Task: estimate the AM05 result for Na5LiO6 (R32).
Answer: calculated energy gap 1.6 eV

Task: estimate the HSE06 result for monoclinic MgCu2SiSeTe3 (Cm, No. 8) ((001) in-plane biaxial strain of +2.25%) (remark: without LO-TO splitting).
Answer: highest phonon wavenumber at q = 0 (without LO–TO splitting) 378 cm-1